Calculated properties

Crystal & Space group & System & Method & Remark & Result & expt. \\
\hline
NiGe (nickel monogermanide) & Pm-3m & - & GGA-PBE & - & DOS near EF (about ±0.2 eV) 0.525 states/eV per atom; mean Fermi velocity ⟨vF⟩ 6.337 10⁵ m/s; modulus of rigidity (Hill average) 12.12 GPa; Young's modulus E in the Hill approximation 35.32 GPa; C11 159.6 GPa; C12 124.6 GPa & - \\
Zr2InC MAX phase & - & - & DFT-LDA & - & DOS near EF (about ±0.2 eV) 0.287 states/eV per atom & - \\
MoRuSi & F-43m & - & GGA-PBEsol & - & DOS near EF (about ±0.2 eV) 0.177 states/eV per atom; mean Fermi velocity ⟨vF⟩ 3.628 10⁵ m/s & - \\
α-tantalum metal & - & uniaxial strain ∥ [110]: +0.8% & MS2 & - & DOS near EF (about ±0.2 eV) 1.336 states/eV per atom; mean Fermi velocity ⟨vF⟩ 5.945 10⁵ m/s & - \\
ordered TiS0.5Se1.5 & - & free-standing 2D crystal & PBE+D3(BJ) & - & DOS near EF (about ±0.2 eV) 0.214 states/eV per atom & - \\
NbRh & P4/mmm & - & rSCAN & - & DOS near EF (about ±0.2 eV) 0.799 states/eV per atom; mean Fermi velocity ⟨vF⟩ 6.250 10⁵ m/s & - \\
Pd (palladium) & - & - & r2SCAN meta-GGA & - & DOS near EF (about ±0.2 eV) 2.059 states/eV per atom; mean Fermi velocity ⟨vF⟩ 2.923 10⁵ m/s; modulus of rigidity (Hill average) 43.14 GPa; Young's modulus E in the Hill approximation 120.2 GPa; C11 217.2 GPa; C12 171.3 GPa & shear modulus 43 GPa (polycrystal, coarse-grained, fully dense), Young's modulus 121 GPa (fcc, 293 K, dynamic), C11 234.1 GPa, C12 176.1 GPa (fcc) \\
SnMoSe3Te & - & free-standing 2D crystal & GGA-PBEsol & - & DOS near EF (about ±0.2 eV) 0.402 states/eV per atom & - \\
Nb2SSe2Te & P3m1 & - & DFT-LDA & - & DOS near EF (about ±0.2 eV) 0.967 states/eV per atom & - \\
AuAg2Sn3 & Fmm2 & -3% uniaxial strain along [100] & GGA-PBE & - & DOS near EF (about ±0.2 eV) 0.345 states/eV per atom & - \\
InAlPSb & P3m1 & on the lattice of GaAlPSb & DFT-LDA & - & DOS near EF (about ±0.2 eV) 0.151 states/eV per atom; mean Fermi velocity ⟨vF⟩ 3.349 10⁵ m/s & - \\
FeInGaO4 & R3m & - & r2SCAN meta-GGA & not the ground state & DOS near EF (about ±0.2 eV) 0.265 states/eV per atom; spin polarization near EF -88.39 %; highest spin magnetic moment among all atomic sites 3.482 μ_B & - \\
Ta2VN3 & P-6 & - & GGA-PBEsol & - & DOS near EF (about ±0.2 eV) 0.188 states/eV per atom & - \\
MgRuP2 & R3m & - & r2SCAN meta-GGA & - & DOS near EF (about ±0.2 eV) 0.791 states/eV per atom; mean Fermi velocity ⟨vF⟩ 3.621 10⁵ m/s & - \\
Ti2Ru4AgAl3 & P4mm & - & LAK & doubtful: the k-mesh, or the interpolation on it, may be too coarse & DOS near EF (about ±0.2 eV) 0.373 states/eV per atom & - \\
Hf2CuAl & P3m1 & - & GGA-PBE & - & DOS near EF (about ±0.2 eV) 0.640 states/eV per atom; mean Fermi velocity ⟨vF⟩ 3.235 10⁵ m/s; free-carrier plasma energy averaged over all directions 3.425 eV; in-plane Drude plasma frequency 3.785 eV; intraband plasma frequency ωp (E ∥ c) 2.554 eV; ⟨ρλ⟩ (orientational average) 15.99 10⁻¹⁶ Ω m² & - \\
CrMnP2S6 & C2 & (001) biaxial strain, ε = +0.5% & vdW-DF & - & DOS near EF (about ±0.2 eV) 0.443 states/eV per atom; spin polarization near EF 50.33 %; highest spin magnetic moment among all atomic sites 4.279 μ_B; E(ε) − E(0) 0.413 meV/atom; average in-plane stress (tensile positive) 0.614 GPa & - \\
HfTa2NbN4 & P-6m2 & +2.4% biaxial strain in the (0001) plane & GGA-PBEsol & - & DOS near EF (about ±0.2 eV) 0.253 states/eV per atom; E(ε) − E(0) 26.64 meV/atom; average in-plane stress (tensile positive) 16.00 GPa & - \\
TiNbN2 & P4/mmm & (110) biaxial strain, ε = +1.6% & rSCAN & - & DOS near EF (about ±0.2 eV) 0.492 states/eV per atom & - \\
NbCrSe2 & P-6m2 & (10-10) biaxial strain, ε = -2% & GGA-PBEsol & not the ground state & DOS near EF (about ±0.2 eV) 0.364 states/eV per atom; mean Fermi velocity ⟨vF⟩ 3.649 10⁵ m/s; spin polarization near EF 35.07 %; highest spin magnetic moment among all atomic sites 3.373 μ_B; E(ε) − E(0) 13.65 meV/atom; average in-plane stress (tensile positive) -5.458 GPa & - \\
SbAgSn2Al2 & P-6m2 & at a pressure of 3 GPa & GGA-PBE & doubtful & DOS near EF (about ±0.2 eV) 0.342 states/eV per atom & - \\
Heusler MnNi2Ge & Fm-3m & at 5 GPa & DFT-LDA & - & DOS near EF (about ±0.2 eV) 0.670 states/eV per atom; mean Fermi velocity ⟨vF⟩ 3.853 10⁵ m/s; spin polarization near EF -25.95 %; highest spin magnetic moment among all atomic sites 3.035 μ_B & - \\
LuCoGa5 & P4/mmm & uniaxial strain ∥ [001]: -3% & GGA-PBEsol & - & DOS near EF (about ±0.2 eV) 0.313 states/eV per atom & - \\
Ta4AlGeC2 & P-6m2 & - & SCAN & - & DOS near EF (about ±0.2 eV) 0.332 states/eV per atom & - \\